Crystal & Symmetry & Theory & Remark & Energy of formation [eV per atom] & measured \\
\hline
In$_3$Al$_2$Sb$_3$As$_2$ & R3m & HSE & - & -0.28 & - \\
Ti$_2$Au$_2$InGa$_3$ & Fmmm & GGA-PBEsol & - & -0.39 & - \\
Ba$_2$HfTaO$_6$ & P4/mmm & HSE & doubtful: it includes the strain energy of another functional's geometry & -3.17 & - \\
ScGe$_2$ & Cmcm & GGA-PBEsol & - & -0.66 & - \\
CsTlIn$_2$Cl$_4$ & P2/m & MS2 & doubtful: it includes the strain energy of another functional's geometry & -1.10 & - \\
NbO & P-6m2 & r²SCAN & - & -1.66 & NbO (Pm-3m): formation enthalpy = -419.7 kJ/mol (298 K) \\
Rb2PdHg2Cl8 & C2/m & WC & - & -1.18 & - \\
PbZnS$_2$ & R-3m & PET-OMat-S (machine-learned potential) & - & -0.47 & - \\